First-principles data

| compound | symmetry | functional | electric field gradient Vzz at Au [×10²¹ V/m²] | asymmetry parameter η of the Au EFG tensor |
|---|---|---|---|---|
| Mn2AuC | P63/mmc | r2SCAN meta-GGA | -16.2 | 0.00 |